hexagonal AsLi₆Sb (space group No. 187); LDA+SOC (remark: doubtful: the gap is so narrow that the bands may be inverted); me* 0.28 m_0
In2AlGaP2Sb2 (space group Pm); DFT (r2SCAN); highest phonon frequency at q = 0 for the cell used in the calculation 362.2 1/cm; alloy formation enthalpy from the Pm parent compounds InGaPSb and InAlPSb 0.339 meV atom⁻¹
TiIrRhPt (space group Pmmm); DFT (r2SCAN); volume per atom 14.4 Å³ per atom
half-Heusler TiCoAs (space group F-43m); DFT (r2SCAN) (remark: without LO-TO splitting); maximum zone-center phonon frequency (no LO-TO splitting) 291 1/cm
monoclinic Mg₂PbSeTe₂ (space group No. 8); MS2 (remark: doubtful: it includes the strain energy of another functional's geometry); enthalpy of formation -0.76 eV per atom
ZrSiO4 (space group I41/amd); TPSSh; calculated smallest valence-to-conduction band gap at the same k-point 6.090 eV
trigonal AlN₄Sc₂Y (space group No. 156), on the lattice of Sc2InAlN4; DFT-PBEsol (remark: without LO-TO splitting); maximum zone-center phonon frequency (no LO-TO splitting) 742 1/cm
hexagonal Au₅Mn (space group No. 189), +6.75% shear strain between [0001] and [1-100]; PBEsol+SOC; magnetic moment 0.71 μ_B/atom
tetragonal AuLaY₄ (space group No. 123); HSEsol+SOC; density of states within about 0.2 eV of the Fermi energy 1.111 states/eV per atom
tetragonal MgSn₂Y (space group No. 139); hybrid DFT (HSE06); density of states within about 0.2 eV of the Fermi energy 0.396 states/eV per atom; Fermi velocity averaged over the Fermi surface 7.823 10⁵ m/s
tetragonal Rh₂SnY (space group No. 139); HISS; elastic stiffness coefficient c13 120.0 GPa; elastic stiffness coefficient c33 235.2 GPa; elastic stiffness coefficient c44 77.55 GPa; Voigt-Reuss-Hill Poisson ratio ν_VRH 0.296; speed of sound (longitudinal, polycrystalline) 5.154 km s⁻¹; transverse elastic wave velocity in the polycrystal 2.776 km s⁻¹
h-BN (space group No. 194), +2.4% biaxial strain in the (0001) plane; rev-vdW-DF2; calculated E_gap 4.01 eV; vs measured: unstrained BN (hexagonal, P63/mmc): band gap 6.4 eV (approximate)
ScRhZn4 (space group F-43m); DFT-PBEsol (remark: doubtful); static dielectric constant ε0 57.2
tetragonal CaIn₃Zn (space group No. 107); DFT-PBEsol; enthalpy of formation -0.27 eV per atom
tetragonal CsLi₂RbTe₂ (space group No. 99); DFT-PBEsol; me* 0.24 m_0
epsilon-NTi₂, +1.5% uniaxial strain along [110], other dimensions held; WC; calculated E_gap 0.00 eV